Calculated properties

With transition-state theory on ωB97M-V//PBE0-D3(BJ), we obtain for the gas-phase reaction Lu(OiPr)3 → LuH(OiPr)2 + Me2CO (remark: not checked against measurements; the saddle lies below the separated products) a log10(k∞/s⁻¹) at 200 °C of -4.4, a log10(k∞/s⁻¹) at 300 °C of -0.2 and a log10(k∞/s⁻¹) at 400 °C of 2.6.

With HISS, we obtain for (O2)_i in a-InZnO (In:Zn = 2:1) (at a site beside a void where it rests at charge 0 as a triplet O2 molecule, with O bonded to Zn at 2.33 Å, and O bonded to Zn at 2.35 Å) (remark: a learned potential made the glass; not checked against measurements, and a related check on crystals missed; one site in one model; includes a lasting rearrangement of the glass) a transition level ε(0/2-) measured down from the CBM of 1.17 eV, a transition level ε(0/-) measured down from the CBM of 1.33 eV and a transition level ε(-/2-) measured down from the CBM of 1.01 eV.

Calculations on the aqueous cleavage of the In-Sb bond of In(OH)2(H2O)-SbH2 (a cluster model of InSb) by H3PO4 (3 further explicit waters, etchant at 1 mol/L, a path on which the metal first binds the new group) with r2SCAN-D4/SMD//B3LYP-D4 (remark: this method missed its lab check; the metal has fewer neighbors than in many solids, so may react far more easily than its film; the metal may hold too few waters; ωB97M-V's barriers on metals are below measured ones) yield a Gibbs energy of activation at 25 °C taken as the largest increase from the reactants or any preceding minimum of 114.0 kJ mol⁻¹ and a log10 of the per-bond transition state theory rate in s⁻¹ at 25 °C in 1 M etchant of -7.2.

Calculations on the reaction Cu(P(CH3)3)(acac)* + H* → Cu(P(CH3)3)* + Hacac* on Cu(111) (Hacac: acetylacetone (enol), acac: acetylacetonate) with RPBE//rev-vdW-DF2 (remark: the path may rise further; only an estimate, as no saddle converged) yield a barrier height from the separately adsorbed reactants of 0.87 eV.

With ωB97M(2) with measured sublimation enthalpies and rev-vdW-DF2's formation energy of the solid, we obtain for the reaction 1/2 [IrCl3]2(g) + 5/4 SiH3Cl(g) → IrSi(s) + 1/4 SiHCl3(g) + 7/2 HCl(g) (remark: the same calculation in ωB97M-V missed its lab check) a 298 K reaction enthalpy of -3.11 eV.

Calculations on an O atom (bonded to 2 Ga and 1 Zn; 3.30 Å from the defect) at an O vacancy holding one H (charge +1; as H on metal; the missing O was bonded to 3 Ga; nearest metals Ga at 1.8 Å, Ga at 2.0 Å, Ga at 2.2 Å, Ga at 3.1 Å and Zn at 3.1 Å) in amorphous In-Ga-Zn oxide (In:Ga:Zn = 1:4:1) with DFT (r2SCAN) (remark: not checked against measurements; a learned potential made the glass; without the cell's charged background, about 0.2 eV higher per unit of positive charge; with the core hole its sign may differ) yield a ΔE_B(O 1s, initial state) with respect to the pristine-film O average of 0.04 eV and an initial-state ΔBE(O 1s) vs. the same atom without the defect of 0.09 eV.

Calculations on the homogeneous gas reaction in which PtCl2(CO)2 oxidatively adds H2 to afford PtH2Cl2(CO)2 with r2SCAN-D4//ωB97X-D3(BJ) (remark: the same calculation in ωB97M-V missed its lab check on transition metals' reaction enthalpies) yield an enthalpy of reaction at 298 K of 92.1 kJ mol⁻¹.

With optB88-vdW//rev-vdW-DF2, we obtain for the reaction 3 Ir(acac)3(g) + 10 SiH3Cl(g) → Ir3Si5(s) + 9/2 CH3CHCH2(g) + 5 SiCl2(g) + 9 CH2CO(g) + 9/2 C2H4(g) + 9/2 CO2(g) + 15 H2(g) (acac: acetylacetonate) (remark: this method missed its lab check, putting depositions too far uphill) a reaction energy (electronic) of 16.87 eV, a reaction Gibbs energy at 200 °C with all gaseous species at partial pressures of 1 bar of -6.81 eV, a reaction Gibbs energy at 300 °C with all gaseous species at partial pressures of 1 bar of -11.21 eV and a reaction Gibbs energy at 400 °C with all gaseous species at partial pressures of 1 bar of -15.59 eV.

With rev-vdW-DF2//r2SCAN+rVV10, we obtain for the reaction Hf(NEtMe)4 → Hf(NEtMe)3* + NEtMe* (dissociative adsorption) on bare (-111) surface of monoclinic ZrO2 (1.33 nm² slab cell) (remark: r2SCAN+rVV10 missed its lab check on barriers; a lower path may exist; crowded by its periodic images) an E_TS − E(separated reactants) of -2.06 eV and a reverse activation energy of 0.27 eV.

Calculations on O_i defect in amorphous In-Ga-Zn oxide, cation ratio In:Ga:Zn = 1:3:2 (at a site where it rests at charge 0 as a peroxide ion, with O bonded to Ga at 1.87 Å, Zn at 2.05 Å, and O bonded to Zn at 2.07 Å, In at 2.14 Å, Fermi level at the conduction band minimum, against ½O2) with DFT (r2SCAN) (remark: a learned potential made the glass; not checked against measurements, and a related check on crystals missed; one site in one model) yield an energy required to form the defect in charge state 0 of 0.90 eV and an energy required to form the defect in charge state -2 of -1.13 eV.

With r2SCAN+rVV10, we obtain for the band of the antisymmetric Si-H stretch of SiH2 bonded to I and O (one mode per cell) at the reacting site before the step O-SiH2I* + H2O → O-SiH2(OH)* + HI (earlier: SiH2I2 binds at O-H and loses I as HI) on α-cristobalite SiO2(101) with 4.9 single silanols per nm² (1.6 nm² cell) (remark: such values missed their lab check in r2SCAN+rVV10) a harmonic normal-mode frequency of 2279 cm⁻¹, a Morse-estimated fundamental ν_01 of 2201 cm⁻¹ and a harmonic freq. (deuterated, H → D) of 1650 cm⁻¹.

With HSE06 on r2SCAN+rVV10 geometries, we obtain for ZnO in the NaCl (B1) structure containing 25% magnesium on the metal sites (zero stress, one Zn36Mg12O48 special quasirandom structure (SQS)) (remark: the same calculation in r2SCAN+rVV10 missed its lab check) an energy above the wurtzite phase of 153.1 meV per formula unit.

Calculations on the reaction RhCl(PF3)2* + Si* → Rh(PF3)2* + SiCl* on Rh(111) precovered with 10.2 Si per nm² (1.57 nm² cell) with harmonic transition-state theory on RPBE//rev-vdW-DF2 (remark: an adsorbed state may be short-lived; it may split as it lands; the surface itself rearranges; the barrier may be too low, as DFT didn't follow the whole path; may be too fast, as any rise to the separated fragments isn't counted) yield a log₁₀(k_1/s⁻¹), forward step, per site with θ = 1 for each adsorbed reactant, T = 200 °C of 7.0, a log₁₀(k_1/s⁻¹), forward step, per site with θ = 1 for each adsorbed reactant, T = 300 °C of 8.0 and a log₁₀(k_1/s⁻¹), forward step, per site with θ = 1 for each adsorbed reactant, T = 400 °C of 8.7.

With HSE06 on r2SCAN geometries, we obtain for an O atom (of a hydroxyl; neighbours In at 2.11 Å (which has 5 O), Zn at 2.17 Å (4 O), Zn at 2.19 Å (4 O); H at 0.973 Å; 0.97 Å from the defect) at interstitial H (charge +1; as a hydroxyl; nearest metals In at 2.6 Å, Zn at 2.7 Å, Zn at 2.7 Å, Zn at 2.7 Å and Ga at 3.3 Å) in a-InGaZnO4 (low density, 5.24 g/cc) (remark: such values missed their lab check; a learned potential made the glass) a ¹⁷O C_Q of -5.89 MHz and a η_Q of 0.67.

Calculations on gaseous Zr(NMe2)(OMe)3 with PBE0-D3(BJ) yield a molecular dipole of 0.43 D, an energy of the highest-lying occupied molecular orbital of -5.91 eV, a computed HOMO–LUMO gap of 5.62 eV, a zero-point energy (ZPE) of 538.0 kJ mol⁻¹, an absolute entropy at 298 K (standard state) of 569 J/(mol K) and a harmonic wavenumber of the most intense infrared absorption of 1208 cm⁻¹.

With LC-ωPBE-D3(BJ)/SMD//B3LYP-D4, we obtain for the aqueous oxidation of the Si-Si bond of Si(OSiH3)2(SiH3)-SiH3 (a cluster model of silicon under its native oxide) by HO2⁻ (1 M etchant, +3 explicit H2O, multi-step oxidation) (remark: this method missed its lab check) a Gibbs free energy of the reactant complex relative to the separated reactants at 25 °C of 23.3 kJ mol⁻¹, a free energy of the adduct intermediate relative to the isolated reactants at 25 °C of 0.4 kJ mol⁻¹, a ΔG(TS2) vs. separated reactants (Si–O forming, Si–Si and O–O breaking, 25 °C) of 35.1 kJ mol⁻¹ and a ΔG of the product complex vs. separated reactants (25 °C) of -546.0 kJ mol⁻¹.

Calculations on the decomposition of chemisorbed or physisorbed AlHCl to surface-bound AlCl and H on Al/Rh-terminated RhAl(110) with harmonic transition-state theory on RPBE//rev-vdW-DF2 yield a log10 of the site-normalized backward rate constant in s⁻¹ at unit coverages, 300 °C of 12.1.

Calculations on the splitting of a free YO(OH) molecule into neutral Y(OH) and O fragments with r2SCAN-D4//ωB97X-D3(BJ) (remark: not checked against measurements) yield a bond dissociation energy at 0 K of 6.64 eV.

Calculations on Mo dissolved in Ta (Im-3m) with PBEsol on r2SCAN geometries (remark: the same calculation in r2SCAN missed its lab check on differences between solutes) yield an equilibrium activation enthalpy of vacancy-assisted diffusion, with its most stable site as the zero of energy of 4.50 eV.

Calculations on HCl adsorbed on the Mo(110) surface precovered with 8.0 × 10^14 Cl atoms/cm² (simulation cell of 1.12 nm² in the surface plane) with rev-vdW-DF2 yield a sum of net atomic Bader charges over the adsorbate of -0.01 e, a Δφ on adsorption of 0.26 eV and a highest harmonic wavenumber of the adsorbate of 2740 cm⁻¹.

Calculations on S_N in orthorhombic Ta3N5 (8f Wyckoff site, 3 Ta neighbours at a mean 2.01 Å, elemental reservoirs) with r2SCAN with HSE06 band edges (remark: not converged with the cell's size; not checked against measurements) yield a midgap formation energy of 0.70 eV and a preferred defect charge q with the electron chemical potential at mid-gap of 1 e.

Calculations on Mo_1 on Co(0001) (not reacted with the substrate) with r2SCAN+rVV10 (remark: this method missed its lab check) yield an atomic binding energy to the surface, referenced to the atom in vacuum (positive if bound) of 3.39 eV.

Calculations on tetragonal (P42/nmc) HfO2 with Ce on 6.25% of the cation sites (clamped to the polar phase's (001) plane at -2% biaxial strain, in its own lowest orientation, one quasi-random Hf30Ce2O64 cell) with r2SCAN+rVV10 (remark: this method missed its lab check) yield a relative energy with respect to the ferroelectric Pca2_1 film of 57.8 meV per formula unit.

Calculations on an O atom (bonded to C and Bi; one of 3 alike) of gaseous tris(tert-butoxo)bismuth (Bi(OtBu)3) (isolated molecule) with r2SCAN ΔSCF on r2SCAN+rVV10 geometries (remark: its lab check passed, but lacked some of these elements) yield an O 1s binding energy (referenced to the vacuum level, calibrated to one measured line) of 535.96 eV, a ΔBE(O 1s) vs. gas-phase H2O (reference O bonded to 2 H) of -3.94 eV, an O 1s XPS shift due to initial-state effects, relative to O with 2 bonded H neighbors in H2O vapor of -0.90 eV and a final-state term of ΔBE(O 1s) vs. gas-phase H2O (reference O bonded to 2 H) of -3.04 eV.

Calculations on the reaction [C2H2N3]H* + Ru(EtCp)2 → [C2H2N3]Ru(EtCp)* + EtCpH (Ru(EtCp)2 = bis(ethylcyclopentadienyl)ruthenium) at a full inhibitor layer of 1,2,4-triazole (bound by triazole → C2H3N3*; 3.8 per nm²), less one molecule per cell, on bare (0001) face of ruthenium (lateral cell area: 1.57 nm²) with r2SCAN+rVV10 (remark: an unconfirmed saddle) yield a Bader charge of the reacting N atom at the transition state of -1.21 e, a Bader charge of the reacting H atom at the transition state of 0.31 e, a Bader charge of the reacting Ru atom at the transition state of 0.90 e and a Bader charge of the reacting C atom at the transition state of -0.17 e.

With RPBE//rev-vdW-DF2, we obtain for Ni(acac) adsorbed on Al/Ni-terminated NiAl(110) precovered with 6.4 O per nm² (0.94 nm² cell, acac: acetylacetonate) (remark: the same calculation in rev-vdW-DF2 missed its lab check on clean surfaces; the surface itself rearranges; the search may have missed a lower arrangement of the layer) an E_form using solid Ni and CH4, H2O and H2 gases as references of 5.92 eV and a ΔΔE_ads vs. clean surface (positive = weaker binding) of -0.31 eV.

Calculations on C on Ba's site in tetragonal BaTiO3 (P4mm) with DD-RSH-CAM (remark: the perfect host is probably unstable at 0 K) yield a transition level ε(2+/0) measured from the VBM of 3.92 eV and a transition level ε(2+/0) measured down from the CBM of 0.43 eV.

Calculations on (Ca, Ti)-codoped w-AlN with Ca on 12.5% and Ti on 12.5% of cation sites (zero pressure, single Al36Ca6Ti6N48 SQS realization, uniform (no nucleation or domain walls) switching through the layered hexagonal structure) with DFT (LDA) (remark: the same calculation in r2SCAN+rVV10 missed its lab check; real films switch at far lower fields) yield an intrinsic coercive field for forward switching, from the steepest slope of the energy path of 18.0 MV/cm and an intrinsic coercive field from the maximum slope of the switching path, backward of 16.1 MV/cm.

With RPBE + dilute-defect thermodynamics, we obtain for Ni2Al3 (P-3m1) (off-stoichiometric, +0.2 at.% Ni) (remark: the same calculation in r2SCAN missed its lab check on diffusion in compounds) an effective activation energy for Al-vacancy-mediated diffusion in the basal plane at 300 °C (formation + migration) of 2.86 eV, an effective activation energy for Ni-vacancy-mediated diffusion in the basal plane at 300 °C (formation + migration) of 3.44 eV and a basal-plane apparent activation energy for diffusion by the Ni interstitial mechanism at 300 °C, formation plus migration of 2.30 eV.

With HSE06 (partly with r2SCAN force constants) + T-matrix and Boltzmann transport, we obtain for H_P in cubic BP (neutral charge state, relaxed off-site H, defect density 1e20 cm^-3) (remark: the same calculation in r2SCAN missed its lab check; from a small supercell, whose images affect the defect strongly) a mean inverse phonon lifetime at 1.5 THz from the defect mass difference alone of 0.030 ns⁻¹, a mean inverse phonon lifetime at 2 THz from the defect mass difference alone of 0.093 ns⁻¹, a mean inverse phonon lifetime at 3 THz from the defect mass difference alone of 0.45 ns⁻¹, a mean inverse phonon lifetime at 4 THz from the defect mass difference alone of 1.4 ns⁻¹, a mean inverse phonon lifetime at 6 THz from the defect mass difference alone of 6.6 ns⁻¹ and a mean inverse phonon lifetime at 8 THz from the defect mass difference alone of 26 ns⁻¹.

With hybrid DFT (HSE06), we obtain for N_i in diamond (C) (energetically preferred configuration in each charge state) a (+1/0) charge transition level above the VBM at -1.5% hydrostatic volume change of 0.709 eV, a (+1/0) charge transition level above the VBM at +1.5% hydrostatic volume change of 0.704 eV, a charge transition level ε(+1/0) relative to the VBM at -2% biaxial strain in the (001) plane, most favorable defect orientation of 0.483 eV, a charge transition level ε(+1/0) relative to the VBM at +2% biaxial strain in the (001) plane, most favorable defect orientation of 0.588 eV, a defect level E(+1/0) − E_v in the most stable orientation, uniaxially stressed along [110] to -1% strain of 0.639 eV and a defect level E(+1/0) − E_v in the most stable orientation, uniaxially stressed along [110] to +1% strain of 0.674 eV.

With RPBE//rev-vdW-DF2, we obtain for adsorbed atomic Cl on Si-terminated Mo5Si3(110) (remark: the same calculation in rev-vdW-DF2 missed its lab check) a surface binding energy of the adsorbate, E_b (negative if bound) of -3.35 eV and an E_form using HCl gas and H2 gas as references of -1.15 eV.